First-principles data

Formula & Space group & Case & Functional & Remark & Result \\
\hline
Heusler AlHfCu2 & - & at the r2SCAN equilibrium geometry & r²SCAN + Boltzmann transport with a constant mean free path & this method missed its lab check & ordinary low-field Hall coefficient R_H at 295 K (negative for electrons) -2.24 ×10⁻¹⁰ m³/C \\
C & Fd-3m & H on C's site, charge -1, 2 unpaired electrons, H relaxed off the site, no free-carrier scattering & HSE06 (partly with r²SCAN force constants) + T-matrix and Boltzmann transport & the same calculation in r2SCAN missed its lab check on dopants that give free carriers; leaves out scattering by the defect's spin or reorientation; from a small supercell, whose images affect the defect strongly & κ_lat(300 K) at a defect concentration of 1×10¹⁷ cm⁻³ 2600 W/(m K); lattice thermal conductivity κ_L (300 K, 1e18 defects/cm³) 2510 W/(m K); phonon thermal conductivity at 300 K and a defect density of 1 × 10¹⁹ cm⁻³ 1920 W/(m K); phonon thermal conductivity at 300 K and a defect density of 1 × 10²⁰ cm⁻³ 896 W/(m K); k_L (300 K, defect conc. 1e21 cm⁻³) 330 W/(m K) \\
solid SnF4 & I4/mmm & etch reaction SnF4(s) + 4 Hhfac(g) → Sn(hfac)4(g) + 4 HF(g) & ωB97M-V//r²SCAN+rVV10 & only r2SCAN+rVV10 has a lab check's verdict & ΔE_rxn per atom removed (overall reaction) 1.50 eV \\
bare Pt(111) & - & one impact of a neutral 6.8 eV Xe atom, incident at 30° from the normal, on a line that passes 0.85 Å from Pt at the top and 1.93 Å from Pt at the top, slab at 0 K, depths below the host's highest atom, negative above it & r²SCAN molecular dynamics & one trajectory, not a mean & depth of the incident particle at 1.3 fs -4.41 Å; depth of the incident particle at 24 fs -3.78 Å; depth of the incident particle at 44.4 fs -3.21 Å; depth of the incident particle at 64.9 fs -2.65 Å; depth of the incident particle at 86.4 fs -2.10 Å; depth of the incident particle at 118.6 fs -1.64 Å \\
CH3C(CH)NC adsorbed on the Ni/Si-terminated NiSi(111) surface & - & - & rev-vdW-DF2 & this method missed its lab check; the surface itself rearranges & formation energy taking CH4(g), NH3(g) and H2(g) as reference states 4.71 eV \\
the gas-phase dissociation InEt2Cl⁻ → InEtCl + C2H5⁻ & - & - & ωB97M-V//ωB97X-D3(BJ) & not checked against measurements & D(0 K) 3.51 eV \\
cubic GaP & - & phosphorus monovacancy, charge +2, spin 1/2, about C3v symmetry, nucleus: Ga with 4 P at 2.35 to 2.39 Å, 3.66 Å from the atom with the most spin, mean of 3 alike & DD-PBE0 on HSE06 geometries & this charge is never the stable one & Voronoi atomic spin population ρ 0.005 electrons \\
β-Si3N4(0001) with 6.0 NH2 and 6.0 NH per nm² & - & Hf atom (in H4HfN2; bonded to 2 N, and to 4 N of the surface) of the adsorbed product of the step N-H* + N-Hf(NH2)3* → (N)2Hf(NH2)2* + NH3 (earlier: HfCl4 binds at N-H and loses Cl as HCl, then NH3 replaces the grafted group's Cl with NH2, releasing HCl (three times)), coverage 0.67 per nm² & HSE06 ΔSCF on r²SCAN+rVV10 geometries & not checked against measurements; the product may have lower forms; less sure for a transition metal in a compound & hafnium 4f7/2 core-electron binding energy shift (ΔCEBE) from Hf bonded to 4 Cl in gaseous HfCl4 -4.92 eV \\